Calculated properties

Q: What does DFT (PBE) give for Zr3WRu2Si3 (Amm2, orthorhombic) (biaxially strained by +3% in the (001) plane)?
A: The longest Ru–X distance (X = first-shell neighbor) is 3.083 Å and the out-of-plane strain normal to (001) is -2.147 %.

Q: What does DFT (PBEsol) give for RuNbO4 (Cmmm, orthorhombic) (biaxially strained by +2.4% in the (100) plane)?
A: The longest Ru–X distance (X = first-shell neighbor) is 2.076 Å and the out-of-plane strain normal to (100) is -1.307 %.

Q: What does DFT (PBEsol) give for RuCo3Si8 (Cmmm, orthorhombic) (biaxially strained by -2.25% in the (001) plane)?
A: The longest Ru–X distance (X = first-shell neighbor) is 2.395 Å and the out-of-plane strain normal to (001) is 2.423 %.

Q: What does DFT (PBEsol) give for marcasite-type ruthenium diphosphide (biaxially strained by +3% in the (100) plane)?
A: The longest Ru–X distance (X = first-shell neighbor) is 2.383 Å and the out-of-plane strain normal to (100) is -1.897 %.

Q: What does rVV10 give for ordered RuCl1.5Br1.5 (Amm2, orthorhombic)?
A: The longest Ru–X distance (X = first-shell neighbor) is 2.521 Å.

Q: What does DFT (PBEsol) give for Ru2IrAg (Pmm2, orthorhombic) (biaxially strained by -1% in the (001) plane)?
A: The longest Ru–X distance (X = first-shell neighbor) is 2.900 Å and the out-of-plane strain normal to (001) is 0.987 %.

Task: estimate the DFT (PBE) result for Ru2SnSeS2 (Pc) (+2% biaxial strain in the (010) plane).
Answer: longest Ru–X distance (X = first-shell neighbor) 2.833 Å and out-of-plane strain normal to (010) -1.026 %